{"compound": "ScRu₂B₃", "space_group": "No. 63", "method": "DFT (PBEsol)", "mean atomic volume [Å^3/atom]": 10.4}
{"compound": "MnBr₂", "space_group": "No. 164", "method": "r2SCAN+U+rVV10", "G [GPa]": 12, "Young's modulus (Y) [GPa]": 30}
{"compound": "Sc₄GeTe₃", "space_group": "No. 12", "system": "(001) surface", "method": "DFT (r2SCAN)", "surface energy σ [J/m²]": 0.64}
{"compound": "Cu₂Ag₃", "space_group": "No. 129", "method": "DFT (r2SCAN)", "ρ(300 K) for 8 nm × 8 nm wire (r2SCAN, SOC-corrected where applicable) [μΩ-cm]": 10.4, "electron Drude lifetime τD at room temperature from r2SCAN, with spin–orbit correction if any [fs]": 23.4, "phonon-limited resistivity at 77 K from the Ziman formula (r2SCAN, including any spin-orbit correction) [μΩ-cm]": 0.54, "plasma energy ħω_p calculated with r2SCAN, including any SOC shift [eV]": 8.71, "d ln ρe-ph/dT at room temperature (r2SCAN, SOC-corrected where applicable) [% per K]": 0.349, "resistivity anisotropy ρ_max/ρ_min": 1.03}
{"compound": "Hf₆ON₂", "space_group": "No. 162", "system": "(21-31) surface", "method": "DFT (r2SCAN)", "surface energy σ [J/m²]": 2.05}
{"compound": "CuSiON", "space_group": "No. 64", "system": "(021) surface", "method": "DFT (r2SCAN)", "surface energy σ [J/m²]": 1.61}
{"compound": "BaCa₆Mg₆", "space_group": "No. 71", "method": "DFT (r2SCAN)", "enthalpy of formation [eV per atom]": -0.04}
{"compound": "Cu₂Al₂TeSe₃", "space_group": "No. 5", "method": "DFT (r2SCAN)", "lattice contribution to the thermal conductivity at room temperature, maximized over direction (Boltzmann equation, r2SCAN functional) [W m-1 K-1]": 6.13}
{"compound": "SrZnB2O5", "space_group": "C2", "method": "DFT (r2SCAN)", "ε_inf": 2.88, "frequency of the lowest Γ-point optical mode [cm-1]": 105, "maximum phonon frequency ω_max at Γ (with NAC) [cm-1]": 1500}
{"compound": "ZnAlAsS", "space_group": "R3m", "method": "DFT (r2SCAN)", "ρ [g cm⁻³]": 3.89, "E_hull (compound itself excluded from the hull) [meV per atom]": 3, "cohesive energy of the solid [eV per atom]": 3.52}
{"compound": "ScSbSe", "space_group": "P4/nmm", "method": "r2SCAN+rVV10", "magnetic moment per atom [μ_B/atom]": 0.00}
{"compound": "Zr3TiO8", "space_group": "P1", "method": "r2SCANh", "enthalpy of formation [eV per atom]": -3.65}
{"compound": "rock salt YSe", "method": "linear response in r2SCAN", "electron-phonon coupling constant λ (r2SCAN)": 0.96}
{"compound": "AgIn₂AsTe₂", "space_group": "No. 9", "system": "temperature: 600, bands: hse06, carriers: electrons, doping: 19", "method": "strained cells' levels (r2SCAN, without spin-orbit coupling)", "electron deformation potential [eV]": 5.1}
{"compound": "Zn₃BeS₄", "space_group": "No. 121", "system": "bands: hse06, direction: fastest, kelvin: 300, field: 100, length: 50, height: 1.0", "method": "ensemble Monte Carlo (on r2SCAN's valleys corrected by HSE06, with an input set by hand)", "remark": "with an input chosen by hand", "electron peak velocity v_peak [10⁷ cm/s]": 1.90, "field required for 90% of maximum electron velocity [kV/cm]": 77, "field strength at which the electron drift velocity vd peaks [kV/cm]": 100, "electron velocity roll-off from the peak field Ep to 2E_p [%]": 28, "electron vd (100 kV/cm) [10⁷ cm/s]": 1.90, "average carrier energy for electrons under a 100 kV/cm applied field [eV]": 0.382}
{"compound": "Sc₈O₃N₂", "space_group": "No. 166", "system": "nonmagnetic calculation", "method": "DFT (r2SCAN)", "ρ [g cm⁻³]": 3.96, "cohesive energy of the solid [eV per atom]": 5.98, "DOS at the Fermi level [per eV per atom]": 0.461}